DFT results

When WNb2Mo3 in Amm2 is calculated with r2SCAN+SOC, the cell volume per atom is 16.4 Å³ per atom. When HfZrPb in P4/nmm, No. 129 is calculated with DFT (PBEsol), the cell volume per atom is 22.8 Å³ per atom. We ran hybrid DFT (HSE06) on CsCuC2 in P4/mmm and found that its D_calc is 3.158 g/cm³, its mean NN distance is 1.954 Å, its lattice parameter a is 4.838 Å, its unit cell dimension c is 4.953 Å and its mean Cu-site bond distance (CN = 2) is 1.856 Å. We ran DFT (r2SCAN) on RbLaIn2Cl6 in R3, No. 146 and found that its cell volume per atom is 36.0 Å³ per atom.